DFT results

| formula | system | method | formation energy E$_f$ [eV] |
|---|---|---|---|
| zinc-blende tin carbide | V$_{Sn}^{0}$, 32-site supercell, μ_Sn at the Sn-rich limit | SevenNet-l3i5 (machine-learned potential) | 6.22 |